Simulation summary

Crystal, Symmetry, Method, Result
Ni2Pt9Au, P4/mmm, DFT-r2SCAN, avg. Bader vol. (Ni) 9.8 Å3; avg. Bader vol. (Pt) 15.8 Å3; avg. Bader vol. (Au) 15.5 Å3
CsRb3Zn2H8, P-3m1, DFT-r2SCAN, electron occupation of the 5p subshell per cesium atom 6.0; mean energy of the filled cesium 5p states measured from the valence band edge -7.85 eV; electron occupation of the 4p subshell per rubidium atom 6.0; mean energy of the filled rubidium 4p states measured from the valence band edge -10.23 eV; electron occupation of the 3d subshell per zinc atom 10; mean energy of the filled zinc 3d states measured from the valence band edge -4.80 eV